{"compound": "otherwise H-terminated Ge(110)", "system": "band of the Si-H stretch of SiH3 bonded to Si (2 modes per cell) at the reacting site after the step Si2H6(g) → Si2H5* + H* (at two bonded surface atoms (bare Ge and bare Ge)), cell area 1.4 nm²", "method": "PBEsol", "remark": "the product may have lower forms", "mean harmonic wavenumber weighted by IR intensity [cm-1]": 2126}
{"compound": "bare Ru(0001) vs. a-Ta2O5 (4.7 OH/nm²)", "system": "initial uptake of (2,4-dimethylpentadienyl)(ethylcyclopentadienyl)ruthenium with no inhibitor, P_prec = 10 Pa", "method": "transition-state theory on rev-vdW-DF2//r²SCAN+rVV10 (no better than guessing on published processes)", "remark": "this method missed its lab check on sticking probabilities; first steps on ideal surfaces, not a film's selectivity; one patch of a glass that a learned potential made; the limits are for a further step that takes 1 s or no time; the slab has a lower form; this approach missed its lab check on selectivity; uptake on Ru(0001) may be too high; uptake on Ta2O5 may be too low", "lower limit of the common logarithm of the Ru(0001)-to-Ta2O5 uptake-rate ratio at 150 °C": 1.3, "lower limit of the common logarithm of the Ru(0001)-to-Ta2O5 uptake-rate ratio at 250 °C": 6.7, "lower limit of the common logarithm of the Ru(0001)-to-Ta2O5 uptake-rate ratio at 350 °C": 6.4, "upper limit of the log10 uptake-rate ratio Ru(0001)/Ta2O5 at 150 °C": 11.0, "upper limit of the log10 uptake-rate ratio Ru(0001)/Ta2O5 at 250 °C": 9.8, "upper limit of the log10 uptake-rate ratio Ru(0001)/Ta2O5 at 350 °C": 8.1}